Formula; Symmetry; Functional; Long-time d-shell moment in the paramagnet (maximum over sites) [μ_B]; Largest instantaneous d-shell moment m_inst [μ_B]
Co-Ni compound Co8Ni; I4/mmm, #139; PBEsol+DMFT; 0.719; 1.604